Calculated properties

Within r2SCAN, Cr₂TaMoC₄ (space group Pmm2, orthorhombic) (uniaxial [010] strain of +1.5%) is found to have a volume per atom of 10 Å³/atom.
AuAg₂Te₂ (space group C2/m, monoclinic) ((010) plane strained biaxially by +2.4%) was studied in PBEsol, where its lattice strain perpendicular to the (010) planes equals -1.919 %.
Within PBEsol, distrontium iridium tetroxide (Sr₂IrO₄) (space group P2/m, monoclinic) is found to have a lowest q = 0 optical phonon frequency ν_opt (minus sign if imaginary) of 64.51 cm⁻¹.
Zr₂Sn₂PtSe₁₀ (space group P3m1, trigonal) was studied in rev-vdW-DF2, where its volume per atom equals 25 Å³/atom.
ScCu₂TaO₆ (space group R3, rhombohedral) was studied in PBEsol (remark: doubtful), where its lowest q = 0 optical phonon frequency ν_opt (minus sign if imaginary) equals 100.6 cm⁻¹.
L-Mg₂NF was studied in PBEsol, where its formation enthalpy equals -1.9 eV/atom.
Within HSEsol, monoclinic cadmium metasilicate (uniaxial [010] strain of -1%) (remark: doubtful) is found to have a directional harmonic mean hole mass ⟨1/mh*⟩⁻¹ of 5.653 m0.
Within PBEsol+DMFT, Fe5Al3 (space group Im-3m) (+2% biaxial strain in the (001) plane, other dimensions held) is found to have a largest long-lived d-shell local moment in the paramagnetic state of 2.188 μB and a highest instantaneous on-site magnetic moment of the d electrons of 2.522 μB.
Within PET-MAD-S 1.6 (machine-learned potential), Sc₃GaAl₃N₇ (space group R3m, rhombohedral) is found to have a formation enthalpy of -1.6 eV/atom.
Within LDA, CrFeIr₂ (space group Pmmm, orthorhombic) is found to have a formation enthalpy of -0.1 eV/atom.
carbon diselenide (CSe₂) (space group P4₂/mnm, tetragonal) (external pressure of 4 GPa) was studied in LDA, where its volume per atom equals 21 Å³/atom.
CsICl₆ (space group R3̄, rhombohedral) was studied in MS1, where its computed minimum direct energy gap equals 2.773 eV.